Calculated properties

According to r²SCAN, kesterite Ag2ZnSiSe4 has a mass per unit volume of 5.378 g/cm^3, a ⟨dNN⟩ of 2.404 Å, a unit-cell parameter a of 5.978 Å, a lattice parameter c of 10.80 Å and an avg. NN distance at the Si site (4 neighbors) of 2.291 Å.
At the r²SCAN level, tetragonal Ba4 Ge3 O10 (#139) shows a mass per unit volume of 6.877 g/cm^3, a ⟨dNN⟩ of 2.125 Å, a unit-cell parameter a of 3.946 Å, a lattice parameter c of 28.75 Å and an avg. NN distance at the Ge site (6 neighbors) of 1.957 Å.
According to GGA-PBEsol, monoclinic ordered MgAg2SiSe0.5S3.5 (#6) has a mass per unit volume of 4.077 g/cm^3, a ⟨dNN⟩ of 2.271 Å, a unit-cell parameter a of 6.527 Å, a b-axis lattice constant of 7.583 Å, a lattice parameter c of 6.910 Å and an interaxial angle β in the conventional cell of 90.13 °.
According to r²SCAN, tetragonal Ga1 Zn3 (#139) has a mass per unit volume of 7.321 g/cm^3, a ⟨dNN⟩ of 2.768 Å, a unit-cell parameter a of 3.914 Å, a lattice parameter c of 7.873 Å and an avg. NN distance at the Ga site (12 neighbors) of 2.773 Å.
At the r²SCAN level, tetragonal Ag1 Pt1 (#129) shows a mass per unit volume of 15.60 g/cm^3, a ⟨dNN⟩ of 2.793 Å, a unit-cell parameter a of 2.794 Å, a lattice parameter c of 8.261 Å and an avg. NN distance at the Ag site (12 neighbors) of 2.858 Å.
According to r²SCAN, NbSi (Cmcm) has a mass per unit volume of 6.547 g/cm^3, a ⟨dNN⟩ of 2.503 Å, a unit-cell parameter a of 3.511 Å, a b-axis lattice constant of 9.408 Å, a lattice parameter c of 3.716 Å and an avg. NN distance at the Nb site (7 neighbors) of 2.651 Å.
According to r²SCAN, tetragonal Fe1 Ni5 (#123) has a mass per unit volume of 9.002 g/cm^3, a ⟨dNN⟩ of 2.463 Å, a unit-cell parameter a of 2.477 Å, a lattice parameter c of 10.50 Å and an avg. NN distance at the Fe site (12 neighbors) of 2.496 Å.
According to r²SCAN, trigonal Al3 Cu1 Rh2 (#156) has a mass per unit volume of 6.918 g/cm^3, a ⟨dNN⟩ of 2.518 Å, a unit-cell parameter a of 2.793 Å, a lattice parameter c of 12.45 Å and an avg. NN distance at the Rh site (12 neighbors) of 2.721 Å.
At the r²SCAN level, orthorhombic Cu3 S4 Sc1 (#65) shows a mass per unit volume of 4.787 g/cm^3, a ⟨dNN⟩ of 2.450 Å, a unit-cell parameter a of 7.095 Å, a b-axis lattice constant of 9.891 Å, a lattice parameter c of 3.597 Å and an avg. NN distance at the Cu site (6 neighbors) of 2.494 Å.
According to r²SCAN, LaPdMgGa2 (F222) has a mass per unit volume of 6.527 g/cm^3, a ⟨dNN⟩ of 2.720 Å, a unit-cell parameter a of 6.118 Å, a b-axis lattice constant of 6.119 Å, a lattice parameter c of 11.12 Å and an avg. NN distance at the Mg site (4 neighbors) of 2.650 Å.
At the r²SCAN level, orthorhombic Ba1 Cd1 O4 Sn1 (#26) shows a mass per unit volume of 6.665 g/cm^3, a ⟨dNN⟩ of 2.194 Å, a unit-cell parameter a of 3.329 Å, a b-axis lattice constant of 6.576 Å, a lattice parameter c of 9.841 Å and a mean Ba–neighbor distance (7 nearest neighbors) of 2.710 Å.
At the HSE level, monoclinic Be1 Mg2 O3 (#9) shows a mass per unit volume of 2.946 g/cm^3, a ⟨dNN⟩ of 1.761 Å, a unit-cell parameter a of 5.224 Å, a b-axis lattice constant of 9.230 Å, a lattice parameter c of 5.176 Å and an interaxial angle β in the conventional cell of 107.4 °.
According to r²SCAN, LuNbO4 (P4/nbm) has a mass per unit volume of 7.859 g/cm^3, a ⟨dNN⟩ of 1.958 Å, a unit-cell parameter a of 5.279 Å, a lattice parameter c of 5.032 Å and an avg. NN distance at the Lu site (6 neighbors) of 2.308 Å.
At the r²SCAN level, tetragonal ordered Hf0.5Zr0.5TaGe (#107) shows a mass per unit volume of 11.67 g/cm^3, a ⟨dNN⟩ of 2.768 Å, a unit-cell parameter a of 3.864 Å, a lattice parameter c of 14.81 Å and an avg. NN distance at the Ta site (8 neighbors) of 2.755 Å.
At the HSE level, cubic Cs1 Hg1 Rb1 Te1 (#216) shows a mass per unit volume of 5.152 g/cm^3, a ⟨dNN⟩ of 3.853 Å, a unit-cell parameter a of 8.899 Å and an avg. NN distance at the Cs site (8 neighbors) of 3.853 Å.
At the r²SCAN level, orthorhombic Cr1 Ga1 Ir2 O8 (#71) shows a mass per unit volume of 8.568 g/cm^3, a ⟨dNN⟩ of 1.936 Å, a unit-cell parameter a of 6.147 Å, a b-axis lattice constant of 6.290 Å, a lattice parameter c of 6.357 Å and a mean Ga–neighbor distance (6 nearest neighbors) of 1.971 Å.
At the r²SCAN level, tetragonal C1 Hf1 N3 V3 (#107) shows a mass per unit volume of 8.333 g/cm^3, a ⟨dNN⟩ of 2.079 Å, a unit-cell parameter a of 4.236 Å, a lattice parameter c of 8.559 Å and an avg. NN distance at the V site (6 neighbors) of 2.120 Å.
According to r²SCAN, Ta2Pd3Ag (P4mm) has a mass per unit volume of 13.58 g/cm^3, a ⟨dNN⟩ of 2.742 Å, a unit-cell parameter a of 3.367 Å, a lattice parameter c of 8.511 Å and an avg. NN distance at the Ta site (10 neighbors) of 2.783 Å.
According to r²SCAN+D3(BJ), monoclinic ordered Al0.5In0.25Ga0.25Te0.5Se0.25S0.25 (#8) has a mass per unit volume of 4.347 g/cm^3, a ⟨dNN⟩ of 2.481 Å, a unit-cell parameter a of 17.64 Å, a b-axis lattice constant of 3.918 Å, a lattice parameter c of 6.793 Å and an interaxial angle β in the conventional cell of 100.2 °.
According to r²SCAN, orthorhombic Al1 N2 V1 Zr2 (#44) has a mass per unit volume of 5.741 g/cm^3, a ⟨dNN⟩ of 2.061 Å, a unit-cell parameter a of 4.223 Å, a b-axis lattice constant of 4.501 Å, a lattice parameter c of 8.779 Å and an avg. NN distance at the Zr site (3 neighbors) of 2.181 Å.
According to r²SCAN, K2TaRuO6 (Fm-3m) (remark: not the ground state) has a mass per unit volume of 6.171 g/cm^3 and an avg. NN distance at the Ta site (6 neighbors) of 1.989 Å.
At the r²SCAN level, orthorhombic ordered Sn0.5Si2Ge1.5C (#44) shows a mass per unit volume of 4.541 g/cm^3, a ⟨dNN⟩ of 2.093 Å, a unit-cell parameter a of 3.530 Å, a b-axis lattice constant of 18.51 Å, a lattice parameter c of 5.295 Å and a mean Ge–neighbor distance (4 nearest neighbors) of 2.400 Å.
According to r²SCAN, hexagonal Ag1 Au1 Rb2 Se2 (#187) has a mass per unit volume of 5.930 g/cm^3, a ⟨dNN⟩ of 2.946 Å, a unit-cell parameter a of 4.525 Å, a lattice parameter c of 10.01 Å and an avg. NN distance at the Se site (3 neighbors) of 2.613 Å.
According to r²SCAN, V2W3N5 (P-6m2) has a mass per unit volume of 12.56 g/cm^3, a ⟨dNN⟩ of 2.127 Å, a unit-cell parameter a of 2.826 Å, a lattice parameter c of 13.83 Å and an avg. NN distance at the V site (6 neighbors) of 2.110 Å.
According to r²SCAN, monoclinic Cd2 K1 Rb1 S4 Sr1 (#8) has a mass per unit volume of 3.675 g/cm^3, a ⟨dNN⟩ of 2.762 Å, a unit-cell parameter a of 16.18 Å, a b-axis lattice constant of 4.244 Å, a lattice parameter c of 7.919 Å and an interaxial angle β in the conventional cell of 110.0 °.
At the r²SCAN level, cubic ordered Zn0.25Hg0.75Se (#215) shows a mass per unit volume of 7.346 g/cm^3, a ⟨dNN⟩ of 2.549 Å, a unit-cell parameter a of 6.057 Å, a mean Zn–neighbor distance (4 nearest neighbors) of 2.473 Å and a mean Hg–neighbor distance (4 nearest neighbors) of 2.676 Å.
At the HSE level, monoclinic O2 Ra2 Rb2 S1 (#12) shows a mass per unit volume of 5.013 g/cm^3, a ⟨dNN⟩ of 2.760 Å, a unit-cell parameter a of 15.39 Å, a b-axis lattice constant of 4.302 Å, a lattice parameter c of 6.974 Å and an interaxial angle β in the conventional cell of 99.71 °.
According to r²SCAN, orthorhombic As1 B1 In1 P1 (#25) has a mass per unit volume of 4.889 g/cm^3, a ⟨dNN⟩ of 2.252 Å, a unit-cell parameter a of 3.219 Å, a b-axis lattice constant of 3.362 Å, a lattice parameter c of 14.53 Å and an avg. NN distance at the B site (4 neighbors) of 2.000 Å.
According to r²SCAN, monoclinic Ba2 Mg2 Sb4 Sr1 (#12) has a mass per unit volume of 4.824 g/cm^3, a ⟨dNN⟩ of 3.074 Å, a unit-cell parameter a of 17.80 Å, a b-axis lattice constant of 4.903 Å, a lattice parameter c of 7.605 Å and an interaxial angle β in the conventional cell of 111.4 °.
According to r²SCAN+D3(BJ), Zr2TiTe6 (P-3m1) has a mass per unit volume of 6.251 g/cm^3, a ⟨dNN⟩ of 2.856 Å, a unit-cell parameter a of 3.918 Å, a lattice parameter c of 19.90 Å and an avg. NN distance at the Zr site (6 neighbors) of 2.889 Å.
At the r²SCAN level, tetragonal ordered Na0.5Li0.5ScTe2 (#82) shows a mass per unit volume of 3.595 g/cm^3, a ⟨dNN⟩ of 2.832 Å, a unit-cell parameter a of 6.798 Å, a lattice parameter c of 12.60 Å and an avg. NN distance at the Sc site (4 neighbors) of 2.789 Å.
According to r²SCAN, cubic Cr1 Ni3 S4 (#215) has a mass per unit volume of 4.276 g/cm^3, a ⟨dNN⟩ of 2.167 Å, a unit-cell parameter a of 5.172 Å and an avg. NN distance at the Cr site (4 neighbors) of 2.142 Å.